InNaTe$_{2}$ (#122) by HSE06 -> electron effective mass m* 0.23 m₀
RbAgPtF6 (P312) by rev-vdW-DF2 (remark: doubtful) -> electron effective mass m* 5.05 m₀
GaSBr (#12) by LDA (remark: doubtful) -> electron effective mass m* 0.49 m₀
Y$_{2}$H$_{2}$TeSe$_{3}$ (#6) by rVV10 -> electron effective mass m* 0.71 m₀
Cs2Pb2Cl5Br (Amm2) by r2SCAN -> electron effective mass m* 0.33 m₀
MgZnHfTiN4 (P2/m) by LDA (VWN) -> electron effective mass m* 0.49 m₀
Rb2LuInI6 (Fm-3m) by LDA (VWN) -> electron effective mass m* 0.32 m₀
SnCdNa$_{2}$Se$_{4}$ (#82) by LDA -> electron effective mass m* 0.20 m₀
Ba6Se3Te2S (C2/m) by r2SCAN (remark: doubtful) -> electron effective mass m* 0.42 m₀
Zn$_{4}$Se$_{3}$SF$_{4}$ (#1) by r2SCAN -> electron effective mass m* 0.52 m₀
MoFr$_{2}$OBr$_{5}$ (#107) by r2SCAN -> electron effective mass m* 1.76 m₀
In4S4TeSe (C2/m) by r2SCAN -> electron effective mass m* 0.62 m₀
Ag$_{3}$RbTe$_{2}$ (#164) by r2SCAN+D4 -> electron effective mass m* 0.64 m₀
Cu$_{2}$Lu$_{2}$Sr$_{2}$SeS$_{5}$ (#8) by r2SCAN -> electron effective mass m* 0.57 m₀
AlCu$_{2}$BSe$_{4}$ (#82) by r2SCAN+rVV10 -> electron effective mass m* 0.16 m₀
ordered InP$_{0.875}$As$_{0.125}$ (#160) by r2SCAN -> electron effective mass m* 0.06 m₀